Formula & Space group & Theory & Result \\
\hline
Ca2Ga2Ir5 (11-29) & #166 & RPBE & adsorption energy of atomic nitrogen at the GGA-RPBE level -0.72 eV \\
La7O8Te2 & #107 & HSE & calculated E_g 0.00 eV \\
KN2Se2Zr2 (01-12) & #166 & r²SCAN & γ_surf 0.40 J m-2 \\
AsB (100) & #136 & r²SCAN & VBM depth below vacuum 4.91 eV \\